{"compound": "Sr5Ga5Si", "space_group": "P-6m2", "method": "r2SCAN", "formation enthalpy [eV atom⁻¹]": -0.47}
{"compound": "Sr₂IrBiN", "space_group": "P4/mmm", "method": "r2SCAN+rVV10", "Ir 5d electron count per atom (filled states)": 7.7, "occupied Ir 5d band center relative to the Fermi level [eV]": -2.49, "Bi 6s electron count per atom (filled states)": 1.8, "occupied Bi 6s band center relative to the Fermi level [eV]": -10.49, "Bi 6p electron count per atom (filled states)": 4.4, "occupied Bi 6p band center relative to the Fermi level [eV]": -1.86}
{"compound": "ScAu₂Zn", "space_group": "P4/mmm", "method": "r2SCAN", "density of states at the Fermi energy [per eV per atom]": 0.40}
{"compound": "FeAlO₄", "space_group": "I4₁md", "method": "HSE06", "magnitude of the largest Fe magnetic moment within atomic spheres [Bohr magnetons]": 2.58}
{"compound": "Co₃IrPt₄", "space_group": "Pmma", "method": "r2SCAN", "magnetic moment per atom [μ_B/atom]": 1.01}
{"compound": "Y2Rh2Ir3B4", "space_group": "Fmmm", "method": "r2SCAN", "Im ε_inter at ħω = 3 eV": 14, "Im ε_inter at ħω = 5 eV": 8.8}
{"compound": "C10H8MnN14", "space_group": "P-1", "method": "r2SCAN+rVV10", "density of states effective mass for electrons [m₀]": 8.3, "NC (300 K) [cm⁻³]": 6e+20, "energy distance to the next-lowest conduction band with the same spin orientation [eV]": 0.00, "hole DOS mass mdh [m₀]": 11, "hole effective density of states (Nv) at 300 K [cm⁻³]": 9.7e+20, "valence-band separation Ev1 − Ev2 within the VBM spin channel [eV]": 0.02}
{"compound": "Ag₂Cr₂O₇", "space_group": "P1̄", "method": "r2SCAN", "formation enthalpy [eV atom⁻¹]": -1.38, "expt.": "formation enthalpy -1218 kJ/mol (298 K)"}
{"compound": "Ag3PtCl2F6", "space_group": "C2/m", "method": "r2SCAN", "Drude plasma energy ħΩ_p [eV]": 1.62, "root mean square (RMS) electron velocity on the Fermi surface [×10⁵ m/s]": 1.87, "bulk resistivity × electron mean free path [×10⁻¹⁶ Ω m²]": 37.7, "minimum unscreened plasma frequency [eV]": 1.05, "max. plasma freq. [eV]": 2.03, "ρλ product along the best axis [×10⁻¹⁶ Ω m²]": 27.0}
{"compound": "Fe₃RuRh₁₂", "space_group": "P4/mmm", "method": "r2SCAN", "Fe 3d contribution to N(EF) in states per eV per Fe atom": 0.42, "Ru 4d contribution to N(EF) in states per eV per Ru atom": 1.32, "Rh 4d contribution to N(EF) in states per eV per Rh atom": 0.81}
{"compound": "BaIr2Al5", "space_group": "Immm", "method": "r2SCAN", "avg. Bader charge (Ba) [e]": 1.23, "avg. Bader charge (Ir) [e]": -4.75, "avg. Bader charge (Al) [e]": 1.65}
{"compound": "KNaGa₂I₄", "space_group": "P2/m", "method": "r2SCAN+rVV10", "density of states effective mass for electrons [m₀]": 0.55, "NC (300 K) [cm⁻³]": 1e+19, "energy separation to the next conduction band [eV]": 0.56, "hole effective mass [m₀]": 2.0, "hole DOS mass mdh [m₀]": 2.7, "hole effective density of states (Nv) at 300 K [cm⁻³]": 1.1e+20}
{"compound": "YbFe₂Ge₂", "space_group": "I4/mmm", "method": "r2SCAN", "site-projected magnetic moment of Yb [Bohr magnetons]": -0.08, "site-projected magnetic moment of Fe [Bohr magnetons]": 2.75, "site-projected magnetic moment of Ge [Bohr magnetons]": -0.06}
{"compound": "TiTaMoRu", "space_group": "P4mm", "method": "r2SCAN", "unscreened Drude ħω_p [eV]": 5.72, "minimum principal-axis bare plasma energy ħω_p,min [eV]": 5.26, "energy of the lowest-lying plasmon [eV]": 11.19, "solar absorptance of an opaque sample [%]": 39, "daylight transmittance of a 10 nm film [%]": 15, "hyperbolic spectral bandwidth Δ(ħω) [eV]": 0.00}
{"compound": "La₂In₈Ga", "space_group": "P4/mmm", "method": "r2SCAN", "Vzz(La) [×10²¹ V/m²]": 1.02, "(Vxx − Vyy)/Vzz at the La site": 0.00, "La quadrupolar coupling constant CQ (absolute value) [MHz]": 5.10, "highest zero-field quadrupole resonance frequency of the La nuclei [MHz]": 1.09, "Vzz(Ga) [×10²¹ V/m²]": 0.03}
{"compound": "Mg₂ZrNi₉", "space_group": "R3̄m", "method": "r2SCAN", "cell volume per atom [Å³ per atom]": 12.6}